When LiScI4 [C2/m, No. 12] is calculated with r2SCAN+rVV10, the layer exfoliation energy is 12.2 meV/Å², the exfoliation energy E_exf is 61 meV atom⁻¹ and the exfoliation energy E_exf referenced to a more stable stacking sequence is 12.8 meV/Å². We ran r2SCAN+rVV10 on Sr2(CN2)I2 [C2/m, No. 12] and found that its layer exfoliation energy is 11.3 meV/Å², its exfoliation energy E_exf is 35 meV atom⁻¹ and its ionization potential of the 2D sheet is 6.88 eV. When CuTa4S8 [P-1, No. 2] is calculated with r2SCAN+rVV10, the layer exfoliation energy is 25.2 meV/Å², the exfoliation energy E_exf is 37 meV atom⁻¹, the monolayer DOS at EF is 0.40 per eV per atom, the monolayer work function is 6.00 eV and the monolayer thickness between outermost atomic centers is 9.60 Å. We ran r2SCAN+rVV10 on Ca(NH2SO3)2·4H2O [C2/c, No. 15] and found that its layer exfoliation energy is 30.1 meV/Å², its exfoliation energy E_exf is 49 meV atom⁻¹, its interlayer binding energy without relaxation of the isolated layer is 39.2 meV/Å² and its ionization potential of the 2D sheet is 6.72 eV. When InICl2 [P-1, No. 2] is calculated with r2SCAN+rVV10, the layer exfoliation energy is 9.9 meV/Å², the exfoliation energy E_exf is 48 meV atom⁻¹ and the exfoliation energy E_exf referenced to a more stable stacking sequence is 11.3 meV/Å². We ran r2SCAN+rVV10 on C13H10CuN2O4 [P21, No. 4] and found that its layer exfoliation energy is 13.3 meV/Å², its exfoliation energy E_exf is 9 meV atom⁻¹, its ionization potential of the 2D sheet is 5.07 eV and its electron affinity of the monolayer is 3.50 eV. We ran r2SCAN+rVV10 on BaSrCuGe [R3m, No. 160] and found that its layer exfoliation energy is 43.3 meV/Å², its exfoliation energy E_exf is 177 meV atom⁻¹, its exfoliation energy E_exf referenced to a more stable stacking sequence is 44.1 meV/Å², its monolayer DOS at EF is 0.98 per eV per atom and its vacuum level difference between the two sides of the monolayer is 0.07 eV. When TcO3F [P21/c] is calculated with r2SCAN+rVV10, the layer exfoliation energy is 17.9 meV/Å², the exfoliation energy E_exf is 41 meV atom⁻¹, the ionization potential of the 2D sheet is 9.07 eV and the electron affinity of the monolayer is 6.02 eV. We ran r2SCAN+rVV10 on Th(SO4)(TeO3) [P21/c, No. 14] and found that its layer exfoliation energy is 51.5 meV/Å², its exfoliation energy E_exf is 100 meV atom⁻¹ and its interlayer binding energy without relaxation of the isolated layer is 74.1 meV/Å². We ran r2SCAN+rVV10 on Sr2Rh2GeSi [P4mm, No. 99] and found that its layer exfoliation energy is 54.4 meV/Å², its exfoliation energy E_exf is 152 meV atom⁻¹, its monolayer DOS at EF is 0.85 per eV per atom, its vacuum level difference between the two sides of the monolayer is 0.06 eV and its monolayer thickness between outermost atomic centers is 5.24 Å. We ran r2SCAN+U+rVV10 on In2TiF6 [C2/m, No. 12] and found that its layer exfoliation energy is 14.7 meV/Å², its exfoliation energy E_exf is 39 meV atom⁻¹, its ionization potential of the 2D sheet is 6.13 eV, its electron affinity of the monolayer is 3.70 eV and its monolayer thickness between outermost atomic centers is 4.18 Å. We ran r2SCAN+rVV10 on TaRuS4 [Pmn21] and found that its layer exfoliation energy is 22.8 meV/Å², its exfoliation energy E_exf is 73 meV atom⁻¹, its monolayer DOS at EF is 0.26 per eV per atom, its single-layer band overlap is 0.24 eV and its monolayer work function is 6.09 eV. When InSeF [C2/m, No. 12] is calculated with r2SCAN+rVV10, the layer exfoliation energy is 15.3 meV/Å², the exfoliation energy E_exf is 58 meV atom⁻¹, the ionization potential of the 2D sheet is 6.34 eV and the electron affinity of the monolayer is 4.09 eV. We ran r2SCAN+rVV10 on CrV2S6 [P2/c, No. 13] and found that its layer exfoliation energy is 21.1 meV/Å², its exfoliation energy E_exf is 65 meV atom⁻¹, its ionization potential of the 2D sheet is 6.00 eV, its electron affinity of the monolayer is 5.63 eV and its monolayer thickness between outermost atomic centers is 2.89 Å. When Ba2MgPd2 [R-3m, No. 166] is calculated with r2SCAN+rVV10, the layer exfoliation energy is 25.7 meV/Å², the exfoliation energy E_exf is 91 meV atom⁻¹, the exfoliation energy E_exf referenced to a more stable stacking sequence is 30.5 meV/Å², the monolayer DOS at EF is 0.25 per eV per atom and the single-layer band overlap is 0.13 eV. We ran r2SCAN+rVV10 on Y2MnCo [R3m] and found that its layer exfoliation energy is 94.9 meV/Å², its exfoliation energy E_exf is 312 meV atom⁻¹, its monolayer DOS at EF is 0.87 per eV per atom, its vacuum level difference between the two sides of the monolayer is 0.06 eV and its net magnetisation M of the isolated layer is 3.27 μB per formula unit. When PtPS [Pbcn, No. 60] is calculated with r2SCAN+rVV10, the layer exfoliation energy is 25.8 meV/Å², the exfoliation energy E_exf is 69 meV atom⁻¹ and the ionization potential of the 2D sheet is 6.16 eV. We ran r2SCAN+rVV10 on BaSr2Al2 [Cmc21] and found that its layer exfoliation energy is 50.6 meV/Å², its exfoliation energy E_exf is 157 meV atom⁻¹, its monolayer DOS at EF is 1.00 per eV per atom, its monolayer work function is 2.94 eV and its monolayer thickness between outermost atomic centers is 10.00 Å. We ran r2SCAN+rVV10 on Ta3SeI4Br3 [P3m1, No. 156] and found that its layer exfoliation energy is 17.2 meV/Å², its exfoliation energy E_exf is 75 meV atom⁻¹, its vacuum level difference between the two sides of the monolayer is 0.62 eV and its monolayer thickness between outermost atomic centers is 3.59 Å. We ran r2SCAN+rVV10 on CuTaNbS4 [P3m1, No. 156] and found that its layer exfoliation energy is 24.7 meV/Å², its exfoliation energy E_exf is 34 meV atom⁻¹, its exfoliation energy E_exf referenced to a more stable stacking sequence is 26.4 meV/Å², its monolayer DOS at EF is 0.31 per eV per atom and its vacuum level difference between the two sides of the monolayer is 0.23 eV. When Pd2TeSe6 [P-31m] is calculated with r2SCAN+rVV10, the layer exfoliation energy is 27.1 meV/Å², the exfoliation energy E_exf is 115 meV atom⁻¹, the interlayer binding energy without relaxation of the isolated layer is 34.1 meV/Å² and the ionization potential of the 2D sheet is 5.27 eV. We ran r2SCAN+rVV10 on Ti2TaTe6 [C2/m, No. 12] and found that its layer exfoliation energy is 22.8 meV/Å², its exfoliation energy E_exf is 93 meV atom⁻¹, its monolayer DOS at EF is 0.48 per eV per atom, its monolayer work function is 4.74 eV and its monolayer thickness between outermost atomic centers is 3.51 Å. We ran r2SCAN+rVV10 on Cu2TiSe3 [P21/m] and found that its layer exfoliation energy is 19.5 meV/Å², its exfoliation energy E_exf is 64 meV atom⁻¹, its ionization potential of the 2D sheet is 5.12 eV and its electron affinity of the monolayer is 4.80 eV. When AlOCl [Pmmn, No. 59] is calculated with r2SCAN+rVV10, the layer exfoliation energy is 14.8 meV/Å², the exfoliation energy E_exf is 28 meV atom⁻¹, the ionization potential of the 2D sheet is 8.23 eV and the electron affinity of the monolayer is 1.38 eV.